Simulation summary

* cesium rubidium fluoride (CsRbF₄) [I4₁/amd]: r2SCAN (remark: doubtful) conduction-band effective mass 3.80 mₑ